Relaxed structures from a DFT study of an Al vacancy near the interface of pseudomorphic Al0.5Ga0.5N on GaN(0001)

They can include metastable forms and reference structures, such as a clean host or a free molecule. Learned potentials proposed many of the starting structures, and made any amorphous part.

A periodic cell (Al39Ga120N160, charge +3), relaxed in r2SCAN:
319
Lattice="12.7344 0 0 0 11.0283 0 0 0 25.6158" pbc="T T T"
N 0.003 1.847 0.728
N 3.179 1.845 0.682
N 6.366 1.846 0.729
N 9.55 1.844 0.684
N 1.59 4.603 0.683
N 4.774 4.604 0.73
N 7.956 4.602 0.687
N 11.145 4.605 0.731
N 3.184 7.366 0.73
N 6.364 7.36 0.688
N 9.552 7.362 0.734
N 12.732 7.364 0.684
N 1.593 10.121 0.729
N 4.77 10.118 0.679
N 7.96 10.118 0.732
N 11.143 10.117 0.681
Ga 4.768 0.924 1.346
Ga 11.137 0.924 1.346
Ga 3.177 3.68 1.346
Ga 9.545 3.681 1.346
Ga 1.585 6.44 1.345
Ga 7.952 6.438 1.349
Ga 6.359 9.196 1.346
Ga 12.728 9.197 1.349
Ga 1.597 0.931 1.361
Ga 7.963 0.931 1.357
Ga 0.005 3.687 1.358
Ga 6.371 3.687 1.357
Ga 4.779 6.445 1.358
Ga 11.148 6.445 1.359
Ga 3.188 9.204 1.36
Ga 9.556 9.202 1.358
N 1.592 0.923 3.313
N 4.771 0.921 3.304
N 7.959 0.924 3.309
N 11.14 0.921 3.304
N 0.001 3.679 3.31
N 3.18 3.677 3.303
N 6.368 3.68 3.31
N 9.548 3.678 3.303
N 1.589 6.436 3.303
N 4.775 6.438 3.311
N 7.956 6.435 3.305
N 11.144 6.438 3.311
N 3.183 9.196 3.313
N 6.363 9.194 3.303
N 9.552 9.196 3.311
N 12.732 9.193 3.306
Ga 3.183 1.841 3.941
Ga 6.366 1.841 3.935
Ga 9.55 1.842 3.938
Ga 12.732 1.84 3.937
Ga 1.592 4.598 3.937
Ga 4.774 4.597 3.935
Ga 7.959 4.598 3.939
Ga 11.14 4.597 3.934
Ga 0 7.356 3.941
Ga 3.182 7.355 3.937
Ga 6.367 7.356 3.938
Ga 9.549 7.355 3.935
Ga 1.59 10.112 3.94
Ga 4.775 10.113 3.941
Ga 7.957 10.113 3.935
Ga 11.142 10.113 3.941
N -0.001 1.836 5.902
N 3.182 1.836 5.904
N 6.366 1.836 5.898
N 9.549 1.836 5.899
N 1.591 4.593 5.898
N 4.774 4.592 5.898
N 7.958 4.592 5.901
N 11.14 4.592 5.897
N -0.001 7.351 5.905
N 3.183 7.351 5.903
N 6.366 7.351 5.9
N 9.549 7.35 5.898
N 1.59 10.107 5.907
N 4.774 10.107 5.904
N 7.957 10.108 5.899
N 11.142 10.107 5.904
Ga 1.59 0.917 6.525
Ga 4.777 0.918 6.521
Ga 7.957 0.917 6.524
Ga 11.139 0.918 6.52
Ga 3.183 3.676 6.521
Ga 6.366 3.672 6.524
Ga 9.549 3.673 6.524
Ga 12.732 3.676 6.52
Ga 1.591 6.428 6.521
Ga 4.776 6.428 6.52
Ga 7.958 6.43 6.521
Ga 11.138 6.428 6.52
Ga 3.183 9.187 6.525
Ga 6.367 9.187 6.522
Ga 9.547 9.187 6.521
Ga 12.732 9.188 6.525
N 1.59 0.911 8.506
N 4.777 0.914 8.489
N 7.956 0.913 8.495
N 11.137 0.914 8.488
N 3.182 3.671 8.489
N 6.365 3.667 8.495
N 9.549 3.668 8.492
N 12.733 3.671 8.49
N 1.591 6.42 8.491
N 4.777 6.422 8.491
N 7.957 6.425 8.488
N 11.137 6.421 8.49
N 3.183 9.183 8.506
N 6.366 9.183 8.491
N 9.546 9.182 8.491
N 12.731 9.183 8.504
Ga 3.192 1.837 9.097
Ga 6.366 1.831 9.116
Ga 9.548 1.832 9.112
Ga 12.723 1.836 9.097
Ga 1.591 4.582 9.111
Ga 4.774 4.583 9.112
Ga 7.959 4.588 9.107
Ga 11.139 4.584 9.112
Ga 3.185 7.333 9.097
Ga 6.369 7.344 9.105
Ga 9.546 7.342 9.107
Ga 12.73 7.333 9.093
Ga 1.589 10.099 9.103
Ga 4.784 10.109 9.101
Ga 7.956 10.103 9.109
Ga 11.132 10.109 9.097
N 3.191 1.835 11.073
N 6.359 1.822 11.095
N 9.554 1.825 11.087
N 12.722 1.833 11.075
N 1.593 4.575 11.09
N 4.769 4.574 11.089
N 7.96 4.583 11.077
N 11.141 4.574 11.089
N 3.185 7.324 11.078
N 6.368 7.342 11.076
N 9.547 7.339 11.081
N 12.731 7.324 11.07
N 1.588 10.091 11.128
N 4.785 10.111 11.084
N 7.954 10.101 11.084
N 11.131 10.11 11.078
Ga 1.59 0.948 11.626
Ga 3.222 9.155 11.633
Ga 12.69 9.152 11.632
Ga 4.767 0.918 11.72
Ga 7.959 0.912 11.7
Ga 11.141 0.918 11.712
Ga 3.183 3.661 11.72
Ga 6.371 3.664 11.696
Ga 9.544 3.663 11.707
Ga 12.732 3.664 11.708
Ga 1.589 6.411 11.693
Ga 4.787 6.41 11.689
Ga 7.956 6.417 11.702
Ga 11.131 6.41 11.691
Ga 6.373 9.175 11.699
Ga 9.54 9.176 11.688
N 1.616 0.911 13.635
N 4.706 0.902 13.729
N 7.991 0.932 13.672
N 11.143 0.899 13.717
N 3.14 3.617 13.72
N 9.521 3.643 13.687
N 0.042 3.654 13.692
N 6.398 3.679 13.661
N 1.561 6.4 13.678
N 4.807 6.426 13.659
N 7.928 6.402 13.682
N 11.175 6.427 13.66
N 12.688 9.145 13.679
N 3.224 9.18 13.665
N 6.33 9.162 13.681
N 9.584 9.196 13.657
Ga 1.583 10.079 13.82
Ga 3.189 7.309 14.24
Al 6.371 7.336 14.246
Al 12.733 7.316 14.229
Al 4.786 10.107 14.24
Ga 7.958 10.103 14.248
Al 11.13 10.106 14.232
Ga 0.047 1.806 14.303
Al 3.124 1.804 14.293
Ga 6.361 1.832 14.271
Al 9.561 1.832 14.262
Al 1.592 4.584 14.262
Ga 4.777 4.564 14.262
Al 7.96 4.581 14.255
Ga 11.143 4.566 14.264
Ga 9.549 7.335 14.257
N 12.704 7.308 16.138
N 4.759 10.095 16.139
N 11.099 10.097 16.138
N 6.349 1.834 16.238
N 9.57 1.8 16.166
N 1.564 4.621 16.159
N 4.788 4.563 16.229
N 7.928 4.554 16.157
N 11.198 4.563 16.231
N 3.228 7.333 16.212
N 6.333 7.322 16.152
N 9.589 7.359 16.227
N 7.99 10.131 16.215
N 0.284 1.825 16.348
N 2.885 1.78 16.282
Ga 4.718 0.894 16.833
Al 7.965 0.922 16.797
Ga 11.19 0.9 16.833
Al 0.062 3.719 16.836
Ga 3.132 3.706 16.837
Al 6.369 3.66 16.804
Ga 9.547 3.657 16.812
Ga 1.593 6.436 16.826
Al 4.814 6.372 16.795
Ga 7.955 6.407 16.804
Al 11.119 6.375 16.796
Ga 6.421 9.17 16.803
Al 9.509 9.181 16.795
N 1.591 1.074 16.856
Al 3.535 8.993 16.896
Ga 12.405 8.997 16.892
N 1.626 1.059 18.407
N 7.996 0.952 18.681
N 0.041 3.748 18.703
N 6.403 3.711 18.689
N 4.809 6.477 18.678
N 11.185 6.476 18.677
N 3.22 9.236 18.663
N 6.332 9.188 18.748
N 9.592 9.227 18.676
N 12.706 9.196 18.73
N 4.737 0.919 18.756
N 11.123 0.919 18.757
N 3.155 3.711 18.767
N 9.523 3.673 18.759
N 1.563 6.444 18.763
N 7.929 6.428 18.754
Ga 1.602 10.174 19.235
Al 3.202 1.899 19.283
Ga 6.387 1.865 19.344
Al 9.54 1.857 19.34
Ga 12.725 1.903 19.3
Al 7.956 4.606 19.342
Al 6.369 7.362 19.342
Ga 9.555 7.369 19.345
Ga 7.969 10.133 19.348
Al 1.591 4.625 19.365
Ga 4.8 4.623 19.355
Ga 11.14 4.624 19.355
Al 0 7.342 19.363
Ga 3.192 7.346 19.371
Al 4.794 10.142 19.358
Al 11.114 10.141 19.359
N 3.128 1.83 21.162
N 9.517 1.831 21.218
N 0.045 1.872 21.243
N 1.557 4.603 21.232
N 7.923 4.589 21.222
N 6.331 7.347 21.22
N 12.7 7.356 21.225
N 4.741 10.106 21.217
N 11.107 10.104 21.219
N 1.623 10.174 21.192
N 6.394 1.87 21.287
N 4.806 4.631 21.295
N 11.174 4.633 21.295
N 3.214 7.395 21.294
N 9.583 7.386 21.289
N 7.99 10.141 21.289
Al 1.596 0.946 21.856
Ga 4.758 0.936 21.864
Al 7.963 0.936 21.878
Ga 11.136 0.935 21.869
Al 0.006 3.699 21.871
Ga 3.172 3.686 21.87
Al 6.374 3.695 21.879
Ga 9.539 3.686 21.881
Ga 1.581 6.449 21.894
Ga 7.949 6.44 21.88
Al 4.785 6.454 21.885
Al 11.144 6.454 21.885
Al 3.184 9.223 21.856
Ga 6.361 9.196 21.883
Al 9.553 9.204 21.881
Ga 12.731 9.214 21.861
N 1.627 0.952 23.738
N 3.209 9.232 23.74
N 4.734 0.915 23.808
N 11.113 0.915 23.811
N 7.994 0.953 23.76
N 0.036 3.705 23.753
N 3.148 3.664 23.814
N 6.402 3.71 23.762
N 9.517 3.669 23.824
N 1.557 6.428 23.829
N 7.924 6.427 23.825
N 4.808 6.469 23.764
N 11.18 6.469 23.764
N 6.33 9.184 23.823
N 9.587 9.225 23.762
N 12.708 9.19 23.804
Al 3.177 1.848 24.407
Al 9.547 1.849 24.409
Ga 0.007 1.853 24.402
Ga 6.37 1.854 24.401
Al 1.588 4.603 24.408
Ga 4.779 4.61 24.404
Al 7.955 4.606 24.412
Ga 11.148 4.61 24.404
Ga 3.188 7.375 24.404
Al 6.363 7.363 24.414
Ga 9.555 7.368 24.408
Al 12.731 7.367 24.41
Ga 1.597 10.13 24.405
Al 4.767 10.123 24.402
Ga 7.964 10.126 24.406
Al 11.141 10.122 24.404

A periodic cell (Al39Ga120N160, charge +4, net moment 1 μB), relaxed in r2SCAN:
319
Lattice="12.7344 0 0 0 11.0283 0 0 0 25.6158" pbc="T T T"
N 3.17 1.836 0.687
N 6.355 1.837 0.733
N 9.54 1.835 0.69
N 12.729 1.837 0.733
N 1.583 4.591 0.684
N 4.763 4.594 0.733
N 7.946 4.593 0.691
N 11.138 4.594 0.735
N 3.175 7.355 0.736
N 6.354 7.351 0.691
N 9.543 7.351 0.736
N 12.725 7.352 0.69
N 1.584 10.113 0.734
N 4.761 10.111 0.684
N 7.949 10.11 0.737
N 11.133 10.108 0.689
Ga 1.588 0.922 1.368
Ga 4.758 0.916 1.354
Ga 7.953 0.922 1.363
Ga 11.128 0.915 1.352
Ga 3.168 3.671 1.355
Ga 6.361 3.678 1.364
Ga 9.536 3.672 1.35
Ga 12.733 3.678 1.365
Ga 1.577 6.428 1.35
Ga 4.771 6.435 1.363
Ga 7.944 6.43 1.352
Ga 11.139 6.436 1.362
Ga 3.179 9.196 1.365
Ga 6.349 9.188 1.351
Ga 9.547 9.193 1.362
Ga 12.72 9.187 1.353
N 1.59 0.923 3.32
N 4.766 0.921 3.311
N 7.954 0.923 3.314
N 11.138 0.92 3.308
N -0.001 3.678 3.318
N 3.176 3.675 3.312
N 6.362 3.678 3.317
N 9.545 3.677 3.305
N 1.585 6.431 3.307
N 4.771 6.434 3.314
N 7.952 6.435 3.306
N 11.14 6.436 3.312
N 3.18 9.195 3.317
N 6.357 9.193 3.307
N 9.548 9.193 3.312
N 12.729 9.192 3.308
Ga 3.18 1.841 3.949
Ga 6.361 1.839 3.941
Ga 9.548 1.842 3.938
Ga 12.73 1.839 3.942
Ga 1.589 4.597 3.946
Ga 4.769 4.596 3.941
Ga 7.957 4.598 3.938
Ga 11.137 4.597 3.935
Ga 3.177 7.353 3.934
Ga 6.364 7.355 3.938
Ga 9.546 7.354 3.936
Ga 12.73 7.354 3.939
Ga 1.585 10.112 3.942
Ga 4.772 10.114 3.945
Ga 7.954 10.11 3.934
Ga 11.138 10.111 3.939
N 0.003 1.84 5.911
N 3.185 1.844 5.92
N 6.365 1.84 5.909
N 9.553 1.843 5.899
N 1.595 4.599 5.913
N 4.771 4.599 5.91
N 7.962 4.6 5.899
N 11.142 4.6 5.898
N 0 7.356 5.902
N 3.182 7.357 5.898
N 6.368 7.357 5.899
N 9.552 7.356 5.899
N 1.59 10.118 5.911
N 4.776 10.118 5.911
N 7.96 10.112 5.897
N 11.142 10.113 5.9
Ga 1.594 0.925 6.532
Ga 4.776 0.925 6.532
Ga 7.964 0.921 6.515
Ga 11.14 0.92 6.517
Ga 3.184 3.681 6.533
Ga 6.372 3.683 6.514
Ga 9.553 3.681 6.519
Ga 12.73 3.683 6.517
Ga 1.591 6.442 6.521
Ga 4.775 6.443 6.516
Ga 7.961 6.438 6.517
Ga 11.142 6.437 6.521
Ga 3.183 9.192 6.516
Ga 6.372 9.194 6.516
Ga 9.551 9.193 6.52
Ga 12.729 9.193 6.518
N 1.604 0.93 8.534
N 4.777 0.928 8.529
N 7.971 0.923 8.486
N 11.146 0.921 8.486
N -0.001 3.685 8.489
N 3.188 3.681 8.531
N 6.378 3.687 8.486
N 9.559 3.681 8.49
N 1.594 6.446 8.493
N 4.778 6.449 8.489
N 7.965 6.44 8.485
N 11.146 6.437 8.494
N 3.186 9.192 8.488
N 6.376 9.197 8.485
N 9.556 9.195 8.493
N 12.732 9.195 8.488
Ga 3.194 1.849 9.117
Ga 9.561 1.846 9.101
Ga 6.394 1.853 9.086
Ga 12.72 1.852 9.089
Ga 1.578 4.614 9.093
Ga 4.798 4.617 9.087
Ga 7.974 4.606 9.098
Ga 11.144 4.603 9.111
Ga 3.185 7.358 9.108
Ga 6.379 7.36 9.097
Ga 9.555 7.357 9.105
Ga 12.732 7.36 9.106
Ga 1.591 10.096 9.088
Ga 4.782 10.096 9.089
Ga 7.966 10.114 9.102
Ga 11.145 10.115 9.106
N 9.573 1.849 11.078
N 6.411 1.858 11.064
N 12.718 1.854 11.069
N 1.573 4.624 11.075
N 4.808 4.632 11.066
N 7.979 4.605 11.07
N 11.155 4.598 11.093
N -0.001 7.366 11.085
N 3.183 7.367 11.093
N 6.386 7.362 11.07
N 9.559 7.355 11.08
N 1.587 10.09 11.069
N 4.784 10.086 11.07
N 7.966 10.117 11.079
N 11.151 10.12 11.087
N 3.207 1.857 11.283
Ga 1.523 0.883 11.602
Ga 4.888 0.873 11.62
Ga 3.195 3.803 11.622
Ga 7.997 0.924 11.685
Ga 11.141 0.923 11.704
Ga 0 3.678 11.703
Ga 6.394 3.697 11.677
Ga 9.56 3.684 11.701
Ga 7.971 6.438 11.696
Ga 11.145 6.437 11.696
Ga 1.584 6.461 11.704
Ga 4.793 6.472 11.686
Ga 3.18 9.2 11.699
Ga 6.39 9.184 11.695
Ga 9.556 9.19 11.686
Ga 12.725 9.189 11.706
Al 3.226 1.867 13.474
N 1.637 0.947 13.61
N 4.794 0.907 13.654
N 8.019 0.947 13.657
N 11.152 0.907 13.712
N 0.056 3.657 13.707
N 3.175 3.705 13.658
N 6.411 3.712 13.651
N 9.538 3.664 13.684
N 1.565 6.423 13.692
N 7.933 6.422 13.677
N 11.189 6.447 13.669
N 4.803 6.485 13.66
N 6.335 9.188 13.679
N 9.586 9.207 13.655
N 12.723 9.197 13.716
N 3.187 9.253 13.703
Ga 6.403 1.861 14.22
Al 9.58 1.851 14.244
Al 1.606 4.603 14.232
Ga 4.802 4.627 14.222
Al 7.981 4.608 14.245
Al 0.005 7.362 14.246
Al 6.382 7.368 14.235
Al 4.782 10.128 14.227
Ga 7.968 10.115 14.248
Al 11.133 10.105 14.249
Ga 1.575 10.185 14.25
Ga 0.06 1.795 14.251
Ga 11.159 4.589 14.267
Ga 9.557 7.349 14.258
Ga 3.177 7.379 14.258
N 9.57 1.824 16.15
N 1.57 4.582 16.144
N 7.946 4.572 16.148
N 6.347 7.347 16.139
N 4.727 10.117 16.138
N 6.438 1.883 16.201
N 11.235 4.551 16.237
N 4.831 4.666 16.203
N 9.588 7.344 16.226
N 12.699 7.358 16.153
N 3.179 7.462 16.236
N 7.983 10.134 16.222
N 11.067 10.069 16.151
N 0.237 1.595 16.368
N 1.49 10.435 16.368
Ga 11.083 0.835 16.836
Al 8.028 0.922 16.789
Al 0.067 3.654 16.843
Al 6.398 3.708 16.798
Ga 9.562 3.674 16.81
Ga 7.962 6.418 16.803
Al 11.147 6.406 16.797
Ga 1.56 6.505 16.815
Al 4.79 6.528 16.79
Ga 6.4 9.156 16.805
Al 9.523 9.157 16.8
Ga 12.612 9.172 16.837
Al 3.181 9.283 16.84
Ga 5.116 0.753 16.889
Ga 3.201 4.068 16.895
N 1.243 0.72 16.953
N 1.499 0.867 18.368
N 4.725 0.898 18.716
N 7.972 0.939 18.674
N 0.032 3.678 18.697
N 3.137 3.654 18.719
N 6.392 3.701 18.678
N 11.165 6.436 18.681
N 4.79 6.457 18.672
N 3.194 9.22 18.694
N 6.31 9.175 18.747
N 9.559 9.199 18.685
N 11.073 0.877 18.76
N 9.509 3.651 18.756
N 1.547 6.406 18.753
N 7.91 6.413 18.752
N 12.66 9.15 18.76
Al 3.173 1.838 19.238
Ga 12.651 1.849 19.33
Al 7.953 4.599 19.345
Al 6.356 7.348 19.346
Ga 9.542 7.346 19.349
Ga 1.553 10.038 19.33
Al 9.513 1.839 19.353
Ga 6.395 1.873 19.368
Al 1.55 4.597 19.367
Ga 4.816 4.619 19.367
Ga 11.123 4.599 19.354
Ga 3.179 7.345 19.356
Al 12.7 7.321 19.355
Al 4.753 10.079 19.364
Ga 7.952 10.109 19.353
Al 11.093 10.084 19.366
N 3.096 1.794 21.111
N 9.494 1.811 21.224
N 1.543 4.57 21.222
N 7.906 4.569 21.221
N 6.312 7.328 21.22
N 12.684 7.324 21.225
N 1.598 10.134 21.25
N 4.721 10.088 21.22
N 11.084 10.079 21.231
N 0.02 1.839 21.25
N 6.372 1.853 21.289
N 4.785 4.606 21.288
N 11.161 4.604 21.291
N 3.197 7.37 21.289
N 9.567 7.362 21.292
N 7.97 10.123 21.291
Al 1.573 0.914 21.866
Ga 4.735 0.91 21.865
Al 7.946 0.913 21.89
Ga 11.107 0.901 21.886
Ga 3.152 3.655 21.865
Al 6.361 3.679 21.89
Ga 9.523 3.667 21.889
Al 12.722 3.673 21.878
Ga 1.567 6.427 21.894
Al 4.764 6.438 21.889
Ga 7.933 6.423 21.887
Al 11.129 6.428 21.888
Al 3.17 9.192 21.878
Ga 6.344 9.178 21.89
Al 9.532 9.181 21.89
Ga 12.697 9.176 21.886
N 1.616 0.938 23.741
N 4.716 0.901 23.803
N 7.977 0.938 23.766
N 11.097 0.898 23.821
N 3.135 3.642 23.803
N 0.023 3.687 23.754
N 6.388 3.695 23.764
N 9.502 3.654 23.828
N 1.545 6.407 23.827
N 7.909 6.411 23.827
N 11.166 6.45 23.766
N 4.795 6.45 23.764
N 3.199 9.211 23.753
N 6.315 9.169 23.826
N 9.57 9.208 23.767
N 12.69 9.169 23.822
Al 3.163 1.831 24.416
Ga 6.354 1.839 24.409
Al 9.532 1.834 24.418
Ga 12.728 1.837 24.411
Al 1.575 4.585 24.411
Ga 4.765 4.593 24.409
Al 7.942 4.592 24.419
Ga 11.136 4.594 24.411
Al 6.349 7.347 24.419
Al 12.718 7.346 24.419
Ga 3.175 7.354 24.413
Ga 9.542 7.351 24.413
Ga 1.583 10.112 24.411
Al 4.754 10.107 24.41
Ga 7.949 10.11 24.415
Al 11.124 10.104 24.416

A periodic cell (Al39Ga120N160, charge +3), relaxed in r2SCAN:
319
Lattice="12.7344 0 0 0 11.0283 0 0 0 25.6158" pbc="T T T"
N 3.168 1.841 0.681
N 6.353 1.843 0.731
N 9.538 1.841 0.689
N 12.728 1.843 0.728
N 1.581 4.598 0.683
N 4.763 4.599 0.73
N 7.944 4.598 0.691
N 11.135 4.6 0.734
N 3.174 7.36 0.735
N 6.353 7.357 0.689
N 9.541 7.358 0.735
N 12.723 7.357 0.69
N 1.583 10.119 0.728
N 4.761 10.117 0.683
N 7.948 10.115 0.735
N 11.131 10.114 0.688
Ga 1.587 0.928 1.365
Ga 4.756 0.922 1.353
Ga 7.952 0.928 1.362
Ga 11.127 0.921 1.35
Ga 3.166 3.676 1.352
Ga 6.36 3.683 1.364
Ga 9.534 3.678 1.35
Ga 12.731 3.683 1.362
Ga 1.576 6.433 1.351
Ga 4.77 6.44 1.362
Ga 7.942 6.435 1.351
Ga 11.138 6.441 1.363
Ga 3.179 9.201 1.363
Ga 6.349 9.193 1.351
Ga 9.546 9.198 1.362
Ga 12.719 9.193 1.351
N 1.59 0.924 3.314
N 4.766 0.923 3.307
N 7.954 0.925 3.312
N 11.138 0.923 3.304
N -0.001 3.679 3.313
N 3.176 3.676 3.306
N 6.362 3.679 3.314
N 9.544 3.679 3.303
N 1.585 6.433 3.304
N 4.772 6.435 3.311
N 7.952 6.436 3.304
N 11.14 6.437 3.311
N 3.18 9.197 3.313
N 6.358 9.194 3.304
N 9.548 9.195 3.31
N 12.73 9.194 3.304
Ga 3.18 1.842 3.949
Ga 6.361 1.84 3.942
Ga 9.548 1.843 3.94
Ga 12.73 1.84 3.942
Ga 1.59 4.597 3.946
Ga 4.768 4.596 3.942
Ga 7.956 4.599 3.94
Ga 11.137 4.598 3.937
Ga 3.178 7.354 3.935
Ga 6.364 7.356 3.939
Ga 9.546 7.355 3.937
Ga 12.731 7.355 3.94
Ga 1.586 10.114 3.942
Ga 4.772 10.115 3.945
Ga 7.955 10.112 3.936
Ga 11.139 10.113 3.94
N 0.005 1.838 5.905
N 3.186 1.84 5.913
N 6.366 1.837 5.906
N 9.554 1.84 5.897
N 1.597 4.594 5.907
N 4.773 4.594 5.905
N 7.963 4.596 5.897
N 11.144 4.596 5.895
N 0.001 7.353 5.896
N 3.184 7.354 5.893
N 6.37 7.353 5.895
N 9.553 7.354 5.895
N 1.592 10.115 5.904
N 4.778 10.116 5.906
N 7.963 10.111 5.894
N 11.144 10.111 5.896
Ga 1.596 0.922 6.536
Ga 4.776 0.923 6.536
Ga 7.966 0.918 6.52
Ga 11.144 0.919 6.521
Ga 3.185 3.675 6.538
Ga 6.372 3.679 6.519
Ga 9.555 3.677 6.524
Ga 12.733 3.678 6.522
Ga 1.593 6.437 6.52
Ga 4.777 6.437 6.517
Ga 7.963 6.435 6.52
Ga 11.143 6.433 6.522
Ga 3.185 9.189 6.518
Ga 6.374 9.191 6.518
Ga 9.554 9.191 6.522
Ga 12.732 9.191 6.52
N 1.606 0.922 8.522
N 4.778 0.924 8.52
N 7.974 0.917 8.486
N 11.151 0.918 8.483
N 0.003 3.676 8.488
N 3.189 3.669 8.524
N 6.38 3.678 8.485
N 9.561 3.673 8.488
N 1.597 6.435 8.482
N 4.784 6.436 8.482
N 7.97 6.433 8.482
N 11.148 6.43 8.487
N 0.001 9.19 8.481
N 3.191 9.185 8.481
N 6.381 9.189 8.479
N 9.561 9.191 8.488
Ga 3.192 1.837 9.138
Ga 6.393 1.843 9.095
Ga 9.566 1.838 9.11
Ga 12.729 1.842 9.102
Ga 1.584 4.604 9.099
Ga 4.795 4.604 9.094
Ga 7.975 4.598 9.103
Ga 11.147 4.595 9.114
Ga 3.189 7.347 9.103
Ga 0.003 7.353 9.103
Ga 6.381 7.352 9.099
Ga 9.559 7.353 9.107
Ga 1.595 10.091 9.096
Ga 4.788 10.092 9.089
Ga 7.971 10.107 9.107
Ga 11.15 10.112 9.111
N 6.41 1.843 11.068
N 9.58 1.838 11.082
N 12.731 1.842 11.075
N 1.582 4.609 11.072
N 4.804 4.607 11.067
N 7.98 4.595 11.069
N 11.155 4.588 11.087
N 3.192 7.343 11.071
N 6.39 7.349 11.065
N 0.005 7.351 11.066
N 9.562 7.352 11.076
N 1.596 10.077 11.06
N 4.798 10.082 11.054
N 7.975 10.108 11.077
N 11.157 10.12 11.079
N 3.202 1.835 11.247
Ga 1.527 0.858 11.649
Ga 4.873 0.867 11.631
Ga 3.193 3.765 11.639
Ga 8.001 0.914 11.692
Ga 11.156 0.918 11.725
Ga 0.005 3.671 11.709
Ga 6.395 3.683 11.682
Ga 9.563 3.674 11.706
Ga 7.977 6.43 11.697
Ga 11.152 6.431 11.691
Ga 1.59 6.451 11.702
Ga 4.796 6.451 11.684
Ga 3.196 9.18 11.687
Ga 6.396 9.175 11.695
Ga 9.57 9.189 11.694
Ga 12.731 9.176 11.71
N 1.633 0.901 13.643
Al 3.21 1.831 13.572
N 4.823 6.449 13.649
N 3.241 9.203 13.635
N 4.795 0.888 13.661
N 8.028 0.938 13.662
N 11.173 0.917 13.732
N 0.052 3.671 13.695
N 3.166 3.678 13.672
N 6.414 3.692 13.652
N 9.534 3.653 13.685
N 1.571 6.418 13.68
N 7.944 6.41 13.673
N 11.184 6.442 13.652
N 6.359 9.17 13.673
N 9.603 9.213 13.659
N 12.707 9.167 13.669
Ga 6.407 1.842 14.227
Al 1.598 4.607 14.236
Ga 4.802 4.601 14.229
Al 7.979 4.597 14.247
Al 6.39 7.349 14.232
Al 0.001 7.356 14.248
Al 4.79 10.091 14.219
Ga 0.088 1.82 14.297
Al 9.592 1.843 14.259
Ga 11.149 4.595 14.257
Ga 3.199 7.357 14.254
Ga 9.565 7.353 14.254
Ga 1.612 10.078 14.32
Ga 7.983 10.105 14.254
Al 11.168 10.106 14.258
N 1.545 4.611 16.148
N 6.359 7.324 16.137
N 12.666 7.31 16.149
N 4.758 10.063 16.131
N 9.571 1.822 16.166
N 6.426 1.856 16.208
N 4.821 4.608 16.209
N 7.927 4.566 16.152
N 11.16 4.606 16.227
N 3.248 7.339 16.226
N 9.574 7.371 16.222
N 1.626 9.944 16.189
N 7.999 10.13 16.227
N 11.117 10.094 16.165
N 0.161 1.854 16.408
Al 8.026 0.914 16.788
Al 6.387 3.68 16.798
Ga 9.54 3.674 16.81
Al 12.721 3.794 16.841
Ga 7.968 6.42 16.797
Al 11.123 6.441 16.789
Ga 1.565 6.522 16.786
Al 4.816 6.468 16.784
Ga 6.408 9.143 16.793
Ga 0.018 9.192 16.761
Al 3.161 9.184 16.763
Al 9.561 9.185 16.794
Ga 5.076 0.719 16.866
Ga 11.126 0.865 16.856
Ga 3.162 4.035 16.884
N 1.406 1.563 17.018
N 1.461 1.382 18.282
N 4.704 0.909 18.705
N 7.96 0.947 18.678
N 3.146 3.72 18.741
N 6.388 3.703 18.683
N 12.721 3.772 18.709
N 4.815 6.46 18.677
N 11.138 6.467 18.684
N 3.215 9.21 18.676
N 6.315 9.185 18.747
N 9.564 9.22 18.688
N 12.659 9.166 18.748
N 11.049 0.899 18.786
N 9.494 3.663 18.764
N 1.544 6.44 18.75
N 7.911 6.423 18.755
Al 3.193 1.906 19.246
Ga 12.572 1.936 19.349
Al 7.942 4.609 19.343
Ga 3.201 7.323 19.342
Al 12.68 7.327 19.337
Al 6.362 7.362 19.343
Ga 9.529 7.373 19.346
Al 4.753 10.092 19.348
Ga 7.952 10.12 19.343
Ga 6.381 1.873 19.356
Al 9.492 1.85 19.355
Al 1.541 4.638 19.366
Ga 4.816 4.633 19.366
Ga 11.086 4.643 19.363
Ga 1.572 9.811 19.389
Al 11.101 10.104 19.357
N 3.097 1.816 21.116
N 9.484 1.827 21.231
N 1.536 4.589 21.227
N 7.898 4.582 21.224
N 6.311 7.341 21.222
N 12.678 7.338 21.22
N 4.721 10.101 21.213
N 11.082 10.094 21.232
N 0.007 1.867 21.261
N 6.364 1.862 21.286
N 4.785 4.618 21.295
N 11.146 4.624 21.303
N 3.199 7.38 21.286
N 9.56 7.379 21.296
N 1.602 10.136 21.256
N 7.968 10.137 21.291
Al 1.568 0.936 21.848
Ga 4.731 0.923 21.86
Al 7.938 0.925 21.887
Ga 11.097 0.916 21.885
Ga 3.148 3.675 21.865
Al 6.355 3.688 21.887
Ga 9.513 3.68 21.891
Al 12.713 3.697 21.882
Ga 1.563 6.444 21.889
Al 4.766 6.447 21.887
Ga 7.93 6.435 21.885
Al 11.121 6.446 21.889
Al 3.189 9.196 21.885
Ga 6.345 9.191 21.883
Al 9.527 9.197 21.886
Ga 12.677 9.182 21.894
N 1.611 0.946 23.728
N 4.713 0.909 23.802
N 7.973 0.947 23.765
N 11.092 0.908 23.823
N 0.019 3.701 23.758
N 3.131 3.653 23.805
N 6.385 3.702 23.764
N 9.498 3.664 23.831
N 1.543 6.42 23.827
N 7.907 6.42 23.828
N 4.793 6.46 23.765
N 11.164 6.463 23.768
N 3.2 9.219 23.756
N 6.313 9.178 23.824
N 9.568 9.219 23.767
N 12.687 9.179 23.825
Al 3.159 1.84 24.409
Ga 6.351 1.848 24.407
Al 9.528 1.844 24.417
Ga 12.724 1.847 24.405
Al 1.573 4.596 24.41
Ga 4.763 4.601 24.406
Al 7.938 4.601 24.419
Ga 11.131 4.605 24.411
Ga 3.174 7.361 24.413
Al 6.348 7.357 24.417
Ga 9.539 7.362 24.412
Al 12.716 7.355 24.42
Ga 1.582 10.123 24.407
Al 4.755 10.117 24.41
Ga 7.946 10.119 24.412
Al 11.12 10.115 24.417
